## NH2 adsorbed on bare WC(0001), ending in W, coverage 1.14 per nm², intact
r²SCAN+rVV10 results
remark: at best metastable, as a reacted form is lower in r2SCAN+rVV10
shortest adsorbate–surface N–W distance: 2.14 Å
largest N-H bond length change upon adsorption: 0.007 Å